Simulation summary

Compound & Space group & Functional & G-modulus [GPa] & Modulus of elasticity in tension [GPa] & experiment \\
\hline
Pd9Mn2Y & No. 123 & DFT (r2SCAN) & 53 & 143 & - \\
rock-salt ZrN & Fm-3m & DFT (PBEsol) & 159 & 400 & shear modulus = 153 GPa (rock salt, average shear modulus), Young's modulus = 510 GPa (fcc) \\
LiSi$_{3}$P$_{3}$ & Pmc2$_{1}$ & DFT (r2SCAN) & 22 & 54 & - \\
HfVO4 & C2/m & DFT (r2SCAN) & 53 & 142 & - \\